Simulation summary

r²SCAN+rVV10 gives AgGaSe2(101) (I-42d)/MgSiAs2(101) (I-42d), coincidence cell 2 an interfacial separation energy per unit area of 0.91 J/m2, a minimum film–substrate interatomic distance of 2.37 angstrom and a potential step due to the interface dipole of -0.11 eV. r²SCAN+rVV10 gives TlInSe2(100) (I4/mcm)/La4O4Se3(100) (Amm2) a work of separation (WoS) of 0.29 J/m2, a shortest distance across the interface of 2.82 angstrom and an interfacial dipole shift of 0.72 eV. r²SCAN+rVV10 predicts that Pm-3n Mo3Ga(100) on P-6m2 MoP(10-10) has a work of separation (WoS) of 3.63 J/m2, a shortest distance across the interface of 2.35 angstrom and a contact potential of -0.71 eV. r²SCAN+rVV10 predicts that Sr(111) deposited on NbC(110) has an interfacial cleavage energy of 2.60 J/m2, a work of adhesion (capped at twice the metal surface energy) of 0.86 J/m2, an equilibrium wetting angle θ_eq of 0 degrees and a metal–substrate distance of 2.06 angstrom. r²SCAN+rVV10 gives Ir(111) (Fm-3m)/SrSn2As2(0001) (R-3m) a work of separation (WoS) of 2.17 J/m2, a shortest distance across the interface of 2.55 angstrom and a contact potential of 1.80 eV. r²SCAN+rVV10 gives WN(0001) (P-6m2)/GaF3(0001) (R-3c) (remark: this method failed a lab check: work of separation) a work of separation (WoS) of 1.94 J/m2. r²SCAN+rVV10 predicts that I4/mmm Sr3Ti2O7(001) on P63/mmc WSe2(0001) has a work of separation (WoS) of 0.42 J/m2, a shortest distance across the interface of 3.29 angstrom and an interfacial dipole shift of -0.42 eV. r²SCAN+rVV10 predicts that BaMoO3(110) (Pm-3m)/BP(110) (F-43m) (remark: this method failed a lab check: work of separation) has a work of separation (WoS) of 1.66 J/m2. r²SCAN+rVV10 predicts that LaSn3(111) (Pm-3m)/ZrTe(11-20) (P-6m2) has a work of separation (WoS) of 1.23 J/m2, a shortest distance across the interface of 2.90 angstrom and a contact potential of 0.10 eV. r²SCAN+rVV10 gives Nb3GeTe6 in bilayer form (remark: this method failed a lab check: work of separation) a reversible work of separation per unit interface area of 0.36 J/m2. r²SCAN+rVV10 gives Y(0001) deposited on ScB2(10−11) an interfacial cleavage energy of 2.86 J/m2, a work of adhesion (capped at twice the metal surface energy) of 2.42 J/m2, an equilibrium wetting angle θ_eq of 0 degrees and a metal–substrate distance of 2.11 angstrom. r²SCAN+rVV10 gives Sr3Sn2O7(100) (Cmcm)/MgS(100) (Fm-3m) a work of separation (WoS) of 0.68 J/m2, a shortest distance across the interface of 1.98 angstrom and an interfacial dipole shift of -2.55 eV.